optB88-vdW run on moncheite (platinum ditelluride) finished: theoretical density = 9.63 g/cm3, ΔE vs. competing phases = -70 meV per atom, total density of states (TDOS) at EF = 0.46 per eV per atom [measured: density 9.8 g/cm³ (CdI2 type, single crystal, slightly Pt-deficient, trace S, hydrostatic weighing)]